Computed values

According to DFT-HSE06, RbNaMgCdBi2 [Pmm2, #25] has an a-axis length of 4.786 Å, a b lattice parameter of 4.802 Å, a cell length c of 8.967 Å, a ρ of 5.344 g/cm^3 and an average nearest-neighbor distance ⟨d_NN⟩ of 3.190 Å.
According to PET-OMat-S (machine-learned potential), Sc2Ni4AlSi3 [P-4m2] has a modulus of rigidity (Hill average) of 51.59 GPa, a Hill Young's modulus E_H of 137.7 GPa, an elastic stiffness c11 of 190.4 GPa, an elastic stiffness c12 of 91.70 GPa, an elastic stiffness c13 of 124.2 GPa and an elastic stiffness c33 of 196.6 GPa.
At the DFT-r2SCAN level, Mn5NiCo6 [Cmmm, #65] shows a ρ of 8.137 g/cm^3, an average nearest-neighbor distance ⟨d_NN⟩ of 2.453 Å, an a-axis length of 4.037 Å, a b lattice parameter of 12.14 Å, a cell length c of 5.721 Å and an average of the 8 shortest interatomic distances from the Ni site of 2.443 Å.
According to rev-vdW-DF2, Sn3Si5C8 [P3m1, #156] (at 0.5 GPa) has an average DOS within approximately ±0.4 eV of the Fermi level of 0.188 states/eV per atom.
At the MACE-MPA-0 (machine-learned potential) level, Cd2MgSe2Te [P3m1] shows an atomic volume of 31.6 A^3/atom.
At the AM05 level, LuCuO2 [R-3m, #166] (-2.4% uniaxial deformation along [1-100], cell otherwise fixed) shows a calculated VBM–CBM gap of 2.34 eV.
According to DFT-PBEsol, Pd5CuCd4 [P4/mmm, #123] has an average DOS within approximately ±0.2 eV of the Fermi level of 0.258 states/eV per atom.
At the DFT (LDA) level, C5H5BrClN [Pca21] (at 1 GPa) shows an electron effective mass m* of 2.85 m₀.
According to DFT-PBEsol, BaSrCu2S2F2 [P4mm] has an atomic volume of 17.3 A^3/atom.
According to SevenNet-l3i5 (machine-learned potential), Ni9AuSb2 [P4/mmm, #123] has a lowest Γ-point phonon frequency excluding acoustic modes (imaginary reported as negative) of 66.65 cm⁻¹.
According to vdW-DF2, PbGe3SSe3 [Cm, #8] (-2.25% uniaxial deformation along [010]) has an energy relative to the unstrained structure of 1.896 meV/atom and a uniaxial normal stress (compression negative) of -0.924 GPa.
According to DFT-HSE06, Li2MgSiS4 [I-4, #82] has an atomic volume of 20.2 A^3/atom.